DFT results

WSbO$_{5}$F [Ima2] by DFT (r2SCAN) -> V/N 17 Å3/atom
LiSrCa$_{3}$C$_{6}$N$_{3}$ [R3m] by DFT (r2SCAN) -> heat of formation -0.6 eV/atom
Cs5(N3)Se2 [I4/mcm] by HSE06 under pressure (with r2SCAN's cells and pressures) -> dE_g/d ln V of the lowest direct gap (HSE06) 0.65 eV
Sr$_{3}$CrIr$_{2}$O$_{9}$ [P4/mmm] by DFT (r2SCAN) (remark: the magnetic order is undecided) -> largest local moment 2.02 μB, magnetization 0.00 T, spin polarization ratio at the Fermi energy (absolute value) 89 %, energy by which FM order is favored over the best competing order -19 meV per magnetic atom
MnFe5Pt2 [P-4m2] by DFT (r2SCAN) -> largest local moment 3.41 μB, magnetization 2.07 T, spin polarization ratio at the Fermi energy (absolute value) 44 %, energy by which FM order is favored over the best competing order 74 meV per magnetic atom
LiMnI$_{3}$ [R3c] by r2SCAN+U+rVV10 -> largest altermagnetic splitting between spin-up and spin-down bands 0.22 eV, E(lowest non-altermagnetic order) − E(lowest altermagnetic order) 5.4 meV per magnetic atom
Li$_{3}$La$_{3}$Tl$_{2}$In [P$\bar{6}$] by DFT (r2SCAN) -> density ρ 6.40 g/cm³, energy relative to competing phases 19 meV atom⁻¹, cohesive energy of the solid 2.98 eV/atom, density of states at the Fermi level 0.96 per eV per atom
cubic perovskite CsCaF$_{3}$ by DFT (r2SCAN) -> density ρ 4.15 g/cm³, energy relative to competing phases -11 meV atom⁻¹, cohesive energy of the solid 4.82 eV/atom
Hg$_{3}$AsS$_{4}$Cl [P6$_{3}$mc] by HSE06+D3 -> calculated direct band gap 2.75 eV, density ρ 6.64 g/cm³, energy relative to competing phases 0 meV atom⁻¹
Tm$_{2}$CoPa$_{4}$O$_{14}$ [C2/m] by r2SCAN+U (remark: 4f levels left out) -> calculated bandgap 3.2 eV
NiFe$_{2}$Cl$_{8}$ [C2/m] by r2SCAN+U -> V/N 23 Å3/atom
Ba$_{3}$BiMnF$_{5}$ [R$\bar{3}$m] by DFT (r2SCAN) -> largest local moment 4.26 μB, magnetization 0.00 T, energy by which FM order is favored over the best competing order -238 meV per magnetic atom